DFT results

Compound; Case; Theory; Remark; Distance from F to the nearest surface Mg atom [Å]; Maximum F–Mg bond distance to the substrate [Å]; Height above the topmost non-hydrogen atom of the adsorbate-free surface [Å]
clean MgO(100); F atom (bonded to 5 Mg of the surface) of reacted hexafluorobutadiene (split into C4F5 (on Mg and O) and F (on Mg)), coverage 0.71 per nm²; r²SCAN+rVV10; other products may be lower; 2.12; 2.28; -0.1